First-principles data

When Zn_Ga (site 3 of 4) in rhombohedral ordered Ga0.8Al0.2P0.2Sb0.8 (R3m, No. 160) (substituted fraction x = 1/12) is calculated with HSE06, the density of states N(E) averaged over approximately EF ± 0.4 eV is 0.117 states/eV per atom. When a substitutional vanadium impurity at the silicon site in monoclinic La2O5Si (substituted fraction x = 1/4) is calculated with r2SCAN, the total spin magnetic moment of the cell is 1 μ_B and the largest local magnetic moment (spin contribution) is 0.719 μ_B. We ran LDA on orthorhombic In2MgRh3 (Cmmm, No. 65) and found that its density of states N(E) averaged over approximately EF ± 0.4 eV is 0.285 states/eV per atom. We ran LDA on the tetragonal Ir2V(101) surface (I41/amd, No. 141) (11.2 Å thin film) and found that its net magnetization is 0.00 μB/atom. We ran PBEsol on the monoclinic Co4Ni3Pd(010) surface (C2/m, No. 12) (5.0 Å thin film) and found that its γ_surf is 2.56 J m-2. We ran PBEsol on trigonal MgNi2Si2Y (P-3m1, No. 164) and found that its heat of formation is -0.68 eV atom⁻¹. We ran vdW-DF3-opt1 on the (10-10) surface of Cs3AuO (P63/mmc) (6.7 Å film) and found that its ionisation energy is 3.17 eV. When the tetragonal Co4GaMn3(100) surface (I4/mmm, No. 139) (6.0 Å thin film) is calculated with HSE06, the WF is 4.31 eV. When a neutral Al vacancy in a sheet of GaAlSe3 (60-atom cell, from the pure elements) is calculated with HSE06 (remark: doubtful: it includes the strain energy of another functional's geometry), the defect formation enthalpy ΔHf is 5.48 eV. When Sb substituting for Ge in Cu2GeSSe2 (Cm) (1 in 5) is calculated with SG4 (remark: doubtful: it includes the strain energy of another functional's geometry), the energy of substitution is 0.41 eV. We ran rev-vdW-DF2 on trigonal ordered NbWS3.5Se0.5 (P3m1, No. 156) and found that its density of states N(E) averaged over approximately EF ± 0.4 eV is 0.383 states/eV per atom. We ran r2SCAN+SOC on cubic BaPtSr (F-43m, No. 216) (remark: doubtful: it includes the strain energy of another functional's geometry) and found that its heat of formation is -0.63 eV atom⁻¹. When RaZnPF (P4/nmm) is calculated with HISS+SOC, the C13 is 39.04 GPa, the C33 is 89.82 GPa, the C44 is 36.63 GPa and the Poisson's ratio νH in the Hill approximation is 0.260. When neutral V_Se (next to 3 In and 1 Sb) in rhombohedral AgIn4SbSe8 (R3m, No. 160) (28-atom supercell) is calculated with vdW-DF2, the density of states N(E) averaged over approximately EF ± 0.4 eV is 0.120 states/eV per atom. We ran PBEsol on monoclinic O3PbTi (C2/c, No. 15) and found that its lattice constant a is 11.35 angstrom, its lattice parameter b is 10.32 angstrom and its cell parameter along the c axis is 6.037 angstrom. We ran PBEsol on neutral V_I (site 1 of 3) in orthorhombic ordered Rb0.8K0.2I (Immm, No. 71) (30-atom supercell) (remark: doubtful: the moment doesn't fit the electron count, so bands are partly filled on this k-mesh) and found that its total spin magnetic moment of the cell is 0.793 μ_B and its largest local magnetic moment (spin contribution) is 0.021 μ_B.